Task: estimate the r2SCAN+U+rVV10 result for Tl2MnBr3F [Immm].
Answer: energy above hull 28 meV/atom, density 6.32 g/cm³ and formation energy with spin-orbit coupling -1.375 eV/atom

Task: estimate the r2SCAN+U result for CsCuNiF5 [Imma].
Answer: energy above hull 6 meV/atom and density 4.69 g/cm³